According to GGA-PBEsol, Gd substituting for Y in fergusonite YNbO4 (C2/c) (1 in 4) has a lattice constant a of 7.014 Å, a lattice constant b of 10.94 Å, a lattice constant c of 5.064 Å, a mean distance from the doped site to its 8 nearest neighbours of 2.367 Å and a change in volume per atom of 0.732 %.
According to r²SCAN, vanadium at the aluminum position in AlSb (1 in 16) has a lattice constant a of 6.181 Å, a mean distance from the doped site to its 4 nearest neighbours of 2.686 Å and a change in volume per atom of 0.223 %.
At the GGA-PBEsol level, MnTlAsI$_6$ (P312) shows a lattice constant a of 7.312 Å and a lattice constant c of 7.437 Å.
At the HSE level, HgCaSrAs$_2$ (Cmc2$_1$) shows a lattice constant a of 4.385 Å, a lattice constant b of 17.25 Å, a lattice constant c of 7.069 Å, a density of 5.941 g/cm³, a mean distance to the nearest neighbour of 2.839 Å and a shortest distance between two atoms of 2.681 Å.
According to r²SCAN, the point defect Al$_\text{In}$ in InTe-II (1 in 16) has a lattice constant a of 6.212 Å, a mean distance from the doped site to its 6 nearest neighbours of 2.939 Å and a change in volume per atom of -0.763 %.
According to r²SCAN+rVV10, 2H-WTe$_2$ has a lattice constant a of 3.545 Å, a lattice constant c of 14.24 Å, a density of 9.406 g/cm³, a mean distance to the nearest neighbour of 2.726 Å and a mean spacing of the layers of 7.121 Å. Experimentally, WTe2 (orthorhombic, Pmn21) has a density of 9.51 g/cm³.
At the HSE level, KGeO6I (P312) shows a lattice constant a of 5.020 Å, a lattice constant c of 6.097 Å, a density of 4.176 g/cm³, a mean distance to the nearest neighbour of 1.979 Å and a shortest distance between two atoms of 1.879 Å.
At the r²SCAN level, SrAu2ZnSn (I-4m2, No. 119) shows a lattice constant a of 4.471 Å and a lattice constant c of 11.63 Å.
At the r²SCAN level, Zn$_5$Sc$_6$Si (Cmmm) shows a lattice constant a of 4.689 Å, a lattice constant b of 14.12 Å, a lattice constant c of 6.614 Å, a density of 4.737 g/cm³, a mean distance to the nearest neighbour of 2.822 Å and a mean distance from Zn to its 8 nearest neighbours of 2.878 Å.
At the GGA-PBEsol level, Mn2Rh3Ge (Cmmm) shows a lattice constant a of 4.244 Å, a lattice constant b of 12.78 Å, a lattice constant c of 5.988 Å, a density of 10.05 g/cm³, a mean distance to the nearest neighbour of 2.565 Å and a shortest distance between two atoms of 2.526 Å.
At the r²SCAN level, La6Sn3N2 (I4/mmm) shows a lattice constant a of 4.993 Å, a lattice constant c of 26.42 Å, a density of 6.140 g/cm³, a mean distance to the nearest neighbour of 2.710 Å and a mean distance from La to its nearest neighbour of 2.484 Å.
According to r²SCAN, the point defect Se$_\text{Te}$ (3-fold site) in AgTe$_3$I (Pmna) (1 in 24) has a lattice constant a of 16.39 Å, a lattice constant b of 4.964 Å, a lattice constant c of 8.864 Å, a mean distance from the doped site to its 3 nearest neighbours of 2.629 Å and a change in volume per atom of -0.750 %.
At the GGA-PBEsol level, Ba3FeTa2O9 (P-3m1) shows a lattice constant a of 5.739 Å, a lattice constant c of 7.057 Å, a density of 8.034 g/cm³, a mean distance to the nearest neighbour of 2.159 Å and a mean distance from Ta to its 6 nearest neighbours of 2.003 Å.
At the r²SCAN level, La6NSe3S2 (C2/m) shows a lattice constant a of 7.186 Å, a lattice constant b of 12.44 Å and a lattice constant c of 7.323 Å.
According to r²SCAN, the point defect Fe$_\text{Ir}$ in Ir$_2$MnTa (P4/mmm) (1 in 16) has a lattice constant a of 4.049 Å, a lattice constant c of 3.626 Å, a mean distance from the doped site to its 12 nearest neighbours of 2.762 Å and a change in volume per atom of -0.322 %.
At the r²SCAN level, Ca2IrPt3Si4 (C222) shows a lattice constant a of 5.786 Å, a lattice constant b of 5.790 Å and a lattice constant c of 10.17 Å.